Calculated properties

| Compound | Space group | Case | Method | Remark | Result | observed |
|---|---|---|---|---|---|---|
| ordered In0.75Al0.25N | R-3m, No. 166 | - | PET-MAD-S 1.6 (machine-learned potential) | - | cell volume per atom 11.5 Å³ per atom | - |
| NaAlI4 | I-4 | - | LDA | - | ΔHf -1.24 eV atom⁻¹ | - |
| Fe2RuCo3Ga6 | C2/m | - | PBEsol+SOC | doubtful: the result may owe much to the strain of another method's geometry | density of states within about 0.4 eV of the Fermi energy 0.676 states/eV per atom; largest single-site spin moment (m_max) 1.349 μB; largest magnitude of the atomic orbital moment μL 0.042 μB | - |
| KTaO3 | Cmmm, No. 65 | - | PBEsol | - | mass density 6.691 g/cc; average nearest-neighbor distance ⟨dNN⟩ 2.129 Å; lattice parameter a 5.816 Å; lattice parameter b 11.61 Å; c-axis length 3.941 Å; minimum nearest-neighbour distance for Ta 1.973 Å | KTaO3 (cubic, Pm-3m): density = 7.015 g/cm³ (single crystal) |
| ordered Cd0.2Hg0.4Zn0.4Te | I-4m2, No. 119 | - | HSE06 | - | ΔHf -0.47 eV atom⁻¹ | - |
| GeC | R-3m, No. 166 | - | r2SCAN | - | lowest optical phonon frequency at Γ (imaginary shown as negative) 138.4 cm-1; directionally averaged lattice thermal conductivity κL at 300 K 152.0 W/(m·K); κph(300 K) perpendicular to the c axis 160.9 W/(m·K); lattice contribution to the c-axis thermal conductivity at 300 K 134.1 W/(m·K); direction-averaged lattice contribution to the thermal conductivity at 300 K with every element isotopically pure 245.7 W/(m·K) | - |
| ordered AlP0.75Sb0.25 | Pmm2, No. 25 | - | LDA | - | cell volume per atom 21.9 Å³ per atom | - |
| HfNbSi2As2 | P4mm, No. 99 | - | HSE06 | - | ΔHf -0.74 eV atom⁻¹ | - |
| Zr2HfGeO8 | I-4 | - | PBEsol | - | cell volume per atom 10.8 Å³ per atom | - |
| ScSbTi4O11 | Cm, No. 8 | - | optPBE-vdW | - | cell volume per atom 12.4 Å³ per atom | - |
| MoNi2 | P6/mmm, No. 191 | - | PET-OMAD-S (machine-learned potential) | - | Voigt–Reuss–Hill shear modulus 82.90 GPa; aggregate Young's modulus Y (VRH) 223.3 GPa; second-order elastic constant C11 390.0 GPa; second-order elastic constant C12 218.3 GPa; second-order elastic constant C13 122.1 GPa; second-order elastic constant C33 482.5 GPa | - |
| A15 W | - | ε_[110] = +1%, uniaxial | GFN1-xTB (tight binding) | - | lowest optical phonon frequency at Γ (imaginary shown as negative) 43.32 cm-1 | - |
| CdGa4Bi4Te | R3m, No. 160 | (11-20) biaxial strain, ε = +3% | r2SCAN | - | ε⊥ (normal to the (11-20) plane) -1.907 % | - |
| SrLi2SiTe4 | I222 | - | TASK | - | electron band mass 0.35 m_0 | - |
| SnGe7 | I-42m | - | PET-OMat-S (machine-learned potential) | doubtful: the cell and its end members may not have kept one structure | mixing enthalpy (reference states: Sn and Ge, both in space group I41/amd) 7.107 meV/atom | - |
| ordered Cd0.25Hg0.75Te | I-42m, No. 121 | - | r2SCAN | - | ΔHf -0.29 eV atom⁻¹ | - |
| ordered ZrTaSi0.25Ge0.75 | I4mm, No. 107 | - | PET-OMat-S (machine-learned potential) | - | cell volume per atom 18.7 Å³ per atom | - |
| Mg2Cu3S4Te | R3m, No. 160 | ε_[0001] = -3%, uniaxial | PBEsol | without LO-TO splitting | ω_max(Γ) 414 cm-1 | - |
| SrNi2Cd | R-3m, No. 166 | - | PBEsol+DMFT | - | maximum PM-phase persistent d-shell moment 0.094 μB; max. instantaneous d moment 0.903 μB; effective mass enhancement 1.396 | - |
| La5YIn2N2 | I4/mmm, No. 139 | - | SevenNet-0 (machine-learned potential) | - | cell volume per atom 26.4 Å³ per atom | - |
| wolframite-type NiMoO4 | P2/c | -2% biaxial strain in the (001) plane | PBEsol+U | not the ground state | magnetic moment per atom 0.33 μ_B/atom | - |
| Mg2AlNbO6 | R3, No. 146 | - | B1WC | - | theoretical VBM–CBM gap 5.15 eV | - |
| PtCu2Al | P4/mmm | on the lattice of NiCu2Al | PBEsol+SOC | - | density of states within about 0.2 eV of the Fermi energy 0.378 states/eV per atom; mean carrier speed at the Fermi energy 6.332 10⁵ m/s | - |
| CoRu3Ni4 | P4/mmm, No. 123 | - | r2SCAN | doubtful: the cell isn't fully relaxed | cell volume per atom 11.8 Å³ per atom | - |
| ZnAl2Se4 | I-4 | - | PBEsol | without LO-TO splitting | ω_max(Γ) 373 cm-1 | - |
| W2TaAl | P42/mmc | - | TM | - | cell volume per atom 15.9 Å³ per atom | - |
| SnGeSi4 | Imm2, No. 44 | P = 1 GPa | r2SCAN | - | lattice parameter a 3.980 Å; lattice parameter b 3.986 Å; c-axis length 16.96 Å; mass density 3.747 g/cc; average nearest-neighbor distance ⟨dNN⟩ 2.415 Å; min. Si–1NN distance 2.376 Å | - |
| Pb9Te2Se | C2/m, No. 12 | - | AM05 | doubtful: it includes the strain energy of another functional's geometry | ΔHf -0.04 eV atom⁻¹ | - |
| Mo3WN2 | Pmm2 | +2% uniaxial strain along [001], other dimensions held | r2SCAN | - | density of states within about 0.2 eV of the Fermi energy 0.368 states/eV per atom; strain energy 8.462 meV/atom; stress along the uniaxial loading direction (positive for tension) 11.06 GPa | - |
| YPd2Ga | Fm-3m, No. 225 | - | PBEsol | without LO-TO splitting | ω_max(Γ) 189 cm-1 | - |
| KGeO3 | P4mm, No. 99 | fixed KSnO3 cell | r2SCAN | - | average nearest-neighbor distance ⟨dNN⟩ 2.055 Å; average of the 5 shortest interatomic distances from the Ge site 1.925 Å | - |
| CaC2-III | - | - | PBEsol | - | static dielectric constant κ 9.2 | - |